Simulation summary

Calculations on Fe2Al2Si (P-3m1) with DFT-HSE06 yield an atomic volume of 12.7 Å^3/atom.

Calculations on HfPdSb (P-62m) (+1% (0001) biaxial strain) with rMS-RPBEl yield an atomic volume of 19.4 Å^3/atom.

Calculations on Ag2PbS3 (Cmc2_1) with DFT-PBEsol yield an atomic volume of 24.5 Å^3/atom.

Calculations on ScCrFe2C (P4/mmm) with DFT-PBEsol (remark: doubtful) yield an atomic volume of 11.3 Å^3/atom.